Simulation summary

Within PBEsol ΔSCF on r²SCAN+rVV10 geometries, a surface O atom (bonded to H and Si, and to B of the adsorbate; 3.3 Å below the adsorbate-free surface's top heavy atom) beside intact adsorbed BCl3 on (101)-oriented α-cristobalite SiO₂ with surface concentrations of 2.4 × 10¹⁴ OSi(CH3)3/cm² and 2.4 × 10¹⁴ OH/cm² (adsorbate coverage of 0.61 per nm²) (remark: its lab check passed, but had no case like this; one of several forms of this termination; at best metastable, as a reacted form is lower) is found to have a BE(O 1s) relative to E_vac of the surface prior to adsorption (single-line experimental calibration) of 539.62 eV and an O 1s relative binding energy (substrate line set to zero) of 2.40 eV.
Within PBEsol ΔSCF on r²SCAN+rVV10 geometries, a surface O atom (bonded to H and 2 Al, and to Al of the adsorbate; donating 2 H bonds to O; 0.2 Å above the adsorbate-free surface's top heavy atom) beside intact adsorbed AlEt3 on hydroxylated α-Al₂O₃(0001) surface with 15.3 bridging OH groups per nm² (adsorbate coverage of 0.73 per nm²) (remark: its lab check passed, but had no case like this) is found to have a BE(O 1s) relative to E_vac of the surface prior to adsorption (single-line experimental calibration) of 536.29 eV and an O 1s relative binding energy (substrate line set to zero) of 1.95 eV.
An O atom (bonded to 1 Nb at 1.94 Å and 2 Hf at 2.05 to 2.24 Å; bonded to the added Nb; 4.3 Å into the monoclinic HfO2(010) from the electrode's outer plane) at Nb on Hf's site (2.9 Å into the monoclinic HfO2(010) from the electrode's outer plane) in a stack of monoclinic HfO2(010) between TiN(001) electrodes with 3.7 more O per nm² was studied in PBEsol ΔSCF on r²SCAN geometries (remark: atoms' shifts narrowly missed their lab check; one small model of the interface; the oxide's binding energies are probably too high), where its Fermi-level-referenced O 1s binding energy (calibrated with one measured line) equals 530.62 eV.
An O atom (in OH; bonded to H, and to Si of the surface; donating an H bond to O) of reacted H2O2 (split into 2 × OH (on Si)) on F-terminated Si(100)-(2×1) (one F per dimer atom) (adsorbate coverage of 0.85 per nm²) was studied in PBEsol ΔSCF on r²SCAN+rVV10 geometries (remark: other products may be lower), where its BE(O 1s) relative to E_vac of the surface prior to adsorption (single-line experimental calibration) equals 537.77 eV.